Simulation summary

Task: estimate the RPBE ΔSCF on r²SCAN+rVV10 geometries result for a surface Ir atom (bonded to 9 Ir, and to Zn of the adsorbate; level with the adsorbate-free surface's top heavy atom; one of 3 alike) beside the adsorbed product of the step ZnEt* → Zn* + Et* (earlier: ZnEt2 dissociates at its bond to Et) on clean Ir(111) surface (adsorption density 0.98 nm⁻²) (remark: its lab check passed, but had no case like this; the product may have lower forms).
Answer: Ir 4f7/2 core-level binding energy relative to EF (calibrated against one experimental peak) 60.31 eV and Ir 4f7/2 binding energy shift relative to the substrate peak -0.50 eV